{"compound": "gas-phase reaction Zr(allyl)Cl3 → ZrCl3 + allyl", "method": "a collision-limit estimate on PBE0-D3(BJ)", "remark": "not checked against measurements", "log10 of an upper bound on the high-pressure rate constant in s⁻¹ (200 °C)": -9.8, "log10 of an upper bound on the high-pressure rate constant in s⁻¹ (300 °C)": -4.9, "log10 of an upper bound on the high-pressure rate constant in s⁻¹ (400 °C)": -1.4}
{"compound": "dissociation step *CH3C(CH)CH → *CH3CCH + *CH on the (321) facet of Mo", "method": "harmonic transition-state theory on r²SCAN+rVV10//rev-vdW-DF2", "remark": "the same calculation in rev-vdW-DF2 missed its lab check on barriers", "log10 of the forward rate constant in s⁻¹ (200 °C)": 5.6, "log10 of the forward rate constant in s⁻¹ (300 °C)": 6.9, "log10 of the forward rate constant in s⁻¹ (400 °C)": 7.8, "log10 of the backward rate constant in s⁻¹ (300 °C, per site at unit coverages)": 0.8}
{"compound": "CsCl-type IrAl(110) / 4 atomic planes of hcp Ru(0001) / CsCl-type IrAl(110) junction", "system": "bottom-up layer order, 5:10:5 surface-cell ratio, up to 3.2% applied strain, close-packed rows parallel", "method": "PBEsol + Landauer transport", "remark": "the same calculation in r2SCAN missed its lab check on sharp joins of pure metals; an idealized interface", "specific resistance [fΩ m²]": 7.88, "mean electron reflection probability [%]": 72.0, "Landauer conductance per area [×10¹⁵ S/m²]": 0.09129}
{"compound": "GaN", "space_group": "#186", "system": "ordered alloy formed by replacing 1 out of every 6 Ga atoms with In, wurtzite-type, uncharged Ga5InN6 cell in space group P31m, under pure shear stress along [-12-10] on (10-10), remaining stresses relaxed", "method": "DFT (r2SCAN)", "true shear stress (at 1.4% shear strain) [GPa]": 1.42, "true shear stress (at 3.5% shear strain) [GPa]": 3.51, "true shear stress (at 7% shear strain) [GPa]": 6.82, "true shear stress (at 10.5% shear strain) [GPa]": 9.90, "true shear stress (at 14% shear strain) [GPa]": 12.6, "true shear stress (at 17.5% shear strain) [GPa]": 14.8}
{"compound": "B(OH)2-OSi(OH)3 + H3PO4 reaction in water (B–O cleavage, borosilicate glass cluster model)", "system": "with 3 extra explicit water molecules and 1 M etchant, via an associative route", "method": "LC-ωPBE-D3(BJ)/SMD//B3LYP-D4", "remark": "this method missed its lab check", "Gibbs energy barrier at 25 °C (largest rise from the reactants or any minimum reached first) [kJ/mol]": 48.9, "log10 of the Eyring rate per bond in s⁻¹ (25 °C, 1 mol/L of etchant)": 4.2}
{"compound": "Be-doped rutile TiO2 with 1 Be replacing Ti and 2 interstitial H per 16 formula units", "system": "most stable of the configurations tested, unstressed P1 structure, axes as in ideal rutile with a ≤ b", "method": "PBEsol on r²SCAN+rVV10 geometries", "remark": "not checked against measurements; the rutile cell is partly reconstructed; the rutile cell can't hold a distortion that may lower it", "mean Born effective charge of O along a [e]": -2.85, "mean Born effective charge of O along b [e]": -2.91, "mean Born effective charge of O along c [e]": -3.44, "mean Born effective charge of H along a [e]": 0.69, "mean Born effective charge of H along b [e]": 0.78, "mean Born effective charge of H along c [e]": 0.67}
{"compound": "a-Al2O3 with a surface OH coverage of 7.2 per nm²", "system": "reaction O-[C3H9Si]* + GaCl3 → O-GaCl2* + [C3H9Si]Cl at a full inhibitor layer of (dimethylamino)trimethylsilane (bound by SiMe3(NMe2) + H* → SiC3H9* + C2H7N; 2.7 per nm²), less one molecule per cell,, 1.11 nm² surface unit cell, gas-phase pressure of 10 Pa", "method": "transition-state theory on rev-vdW-DF2//r²SCAN+rVV10", "remark": "not checked against measurements; one patch of a glass that a learned potential made; the slab has a lower form; with estimated vibrations", "log10 of the rate constant of the reaction from the adsorbed state in s⁻¹ (250 °C)": -5.7}
{"compound": "rhombohedral ScHCl", "space_group": "#166", "system": "at the r2SCAN equilibrium geometry", "method": "PBEsol + Boltzmann transport with a constant mean free path", "remark": "the same calculation in r2SCAN missed its lab check; without dispersion, so weakly bound layers or chains may lie too far apart; so anisotropic that a polycrystal's value can lie far from the mean; numerically unsure, as it hardly conducts in one direction", "apparent carrier density from the size of the mean Hall coefficient at 295 K [×10²² cm⁻³]": 0.135}
{"compound": "amorphous-phase InGaZnO4", "system": "Zn atom (bonded to 4 O at 1.96 to 2.06 Å), defect-free quenched configuration #6", "method": "HSE06 on r²SCAN geometries", "remark": "such values missed their lab check; a learned potential made the glass", "quadrupole coupling C_Q of ⁶⁷Zn [MHz]": -15.2}
{"compound": "elementary step CH3C(CH2)NC(CH2)N* → CH3CCH2* + CH2C(N)N* on NiSi(111) with mixed Ni/Si termination", "method": "optB88-vdW//rev-vdW-DF2", "remark": "not checked against measurements", "reaction energy (each species adsorbed separately) [eV]": -0.71}
{"compound": "an isolated pair of neutral Xe and Lu atoms", "system": "lowest electronic state found, relative to the separate atoms", "method": "scalar-relativistic LDA", "remark": "not checked against measurements", "interaction energy (1.5 Å apart) [eV]": 44.10, "interaction energy (1.6 Å apart) [eV]": 30.74, "interaction energy (1.8 Å apart) [eV]": 15.12, "interaction energy (2 Å apart) [eV]": 7.462, "interaction energy (2.2 Å apart) [eV]": 3.566, "interaction energy (2.4 Å apart) [eV]": 1.641}
{"compound": "In2O3 (Ia-3) with Nb on 3.12% of the In sites (9.5×10²⁰ cm⁻³)", "system": "periodic array of neutral dopants, site beside 6 O, at the undoped r2SCAN lattice, site symmetry 2, no spin-orbit coupling", "method": "DFT (r2SCAN)", "remark": "not checked against measurements; another form is close in energy, and other methods may prefer it; the mass is rough, as the band is strongly mixed", "band velocity relative to the undoped band's (corrected for the array's band folding, at the Fermi surface)": 0.75}
{"compound": "the gas-phase reaction GeEt4 + NH3 → GeEt3(NH2) + C2H6", "method": "PBE0-D3(BJ)", "remark": "not checked against measurements; the barrier from the reactants' complex may be much higher", "activation enthalpy at 298 K (one step, from separated reactants) [kJ/mol]": 220.9, "activation entropy at 298 K and 1 bar (one step, from separated reactants) [J/(mol K)]": -144}
{"compound": "Rh2P", "space_group": "Fm-3m", "method": "rev-vdW-DF2", "remark": "not checked against measurements", "harmonic free energy of formation at 200 °C (from solid Rh and black phosphorus) [eV/atom]": -0.709, "harmonic free energy of formation at 300 °C (from solid Rh and black phosphorus) [eV/atom]": -0.707, "harmonic free energy of formation at 400 °C (from solid Rh and black phosphorus) [eV/atom]": -0.704}
{"compound": "organosilica glass (SiCOH) with Si:CH3 = 3:1 (model composition Si30C10O55H30)", "system": "reaction Si-CH3 + HF → Si-F + CH4 of one molecule with one Si-CH3 bond, lowest value found among bonds of this type", "method": "rev-vdW-DF2 on r²SCAN+rVV10 geometries", "remark": "the same calculation in r2SCAN+rVV10 missed its lab check on reaction energies; the glass is a bond-switching model", "reaction energy (from the free gas and the empty glass, with the by-product removed to the gas, negative if favourable) [eV]": -1.50}
{"compound": "Lu4Rh7Ge6", "space_group": "Im-3m", "system": "r2SCAN structure", "method": "r²SCAN+SOC + Boltzmann transport with a constant mean free path", "remark": "the same calculation in r2SCAN missed its lab check; the mean Hall coefficient's sign depends on the scattering that is assumed", "ordinary weak-field Hall coefficient at 295 K (negative if electron-like) [×10⁻¹⁰ m³/C]": 3.53}